1. P4/nmm BiOF(001) on P42/nmc HfO2(001): r²SCAN+rVV10 separation work 0.940 J/m^2, minimum interfacial distance 2.35 Å, interface dipole (ID) -1.71 eV
2. rhombohedral BiFeO<sub>3</sub>(11-20) with a trigonal Si<sub>3</sub>N<sub>4</sub>(10-10) overlayer: r²SCAN+rVV10 separation work 3.28 J/m^2, minimum interfacial distance 1.65 Å, interface dipole (ID) 1.01 eV
3. cubic BaSnO<sub>3</sub>(100) with a tetragonal SnF<sub>4</sub>(001) overlayer: r²SCAN+rVV10 separation work 0.519 J/m^2, minimum interfacial distance 2.26 Å, interface dipole (ID) 1.18 eV
4. monoclinic Ga<sub>4</sub>GeO<sub>8</sub>(001) with a tetragonal InGaAs<sub>2</sub>(100) [zincblende (110)] overlayer: r²SCAN+rVV10 separation work 0.589 J/m^2, minimum interfacial distance 1.86 Å, interface dipole (ID) -0.585 eV
5. F-43m ZnSe(110) on Pnma LaGaO3(100): r²SCAN+rVV10 separation work 1.26 J/m^2, minimum interfacial distance 1.99 Å, interface dipole (ID) 1.33 eV
6. hexagonal MoS<sub>2</sub>(0001) with a tetragonal ZnSnAs<sub>2</sub>(110) overlayer: r²SCAN+rVV10 separation work 0.258 J/m^2, minimum interfacial distance 3.21 Å, interface dipole (ID) -0.121 eV
7. cubic Rh(100) with a cubic TiN(100) overlayer: r²SCAN+rVV10 separation work 3.03 J/m^2, minimum interfacial distance 2.19 Å, work function of TiN minus that of Rh -2.37 eV
8. cubic Au(100) with a tetragonal RuO<sub>2</sub>(110) overlayer, fit 2: r²SCAN+rVV10 separation work 1.33 J/m^2, minimum interfacial distance 2.16 Å, work function of RuO<sub>2</sub> minus that of Au 0.376 eV
9. Cmce Ga(111) on Pmmn CuTe(001): r²SCAN+rVV10 separation work 0.608 J/m^2, minimum interfacial distance 2.73 Å, work function of Ga minus that of CuTe -0.185 eV
10. cubic NdPdBi(110) with a cubic AgI(110) overlayer: r²SCAN+rVV10 separation work 1.30 J/m^2, minimum interfacial distance 2.83 Å, interface dipole (ID) 1.07 eV
11. cubic ZnS(110) with a monoclinic Bi<sub>2</sub>O<sub>3</sub>(010) overlayer: r²SCAN+rVV10 separation work 0.600 J/m^2, minimum interfacial distance 1.96 Å, interface dipole (ID) -1.25 eV
12. I4/mcm CuAl2(101) on Pm-3m TbMg(100): r²SCAN+rVV10 separation work 2.69 J/m^2, minimum interfacial distance 2.76 Å, work function of CuAl<sub>2</sub> minus that of TbMg 1.78 eV
13. hexagonal MnSb(10-10) with a cubic Ni<sub>3</sub>Si(110) overlayer: r²SCAN+rVV10 separation work 2.95 J/m^2, minimum interfacial distance 2.49 Å, work function of Ni<sub>3</sub>Si minus that of MnSb 0.0689 eV
14. orthorhombic GeSe(100) with a trigonal La<sub>2</sub>O<sub>3</sub>(01-11) overlayer: r²SCAN+rVV10 separation work 0.655 J/m^2, minimum interfacial distance 1.87 Å, interface dipole (ID) -1.33 eV
15. cubic Ge(100) with a tetragonal PdS(001) overlayer: r²SCAN+rVV10 separation work 1.59 J/m^2, minimum interfacial distance 2.31 Å, interface dipole (ID) 0.822 eV
16. tetragonal SrO<sub>2</sub>(001) with a monoclinic ZnWO<sub>4</sub>(110) overlayer: r²SCAN+rVV10 separation work 0.531 J/m^2, minimum interfacial distance 1.94 Å, interface dipole (ID) 1.47 eV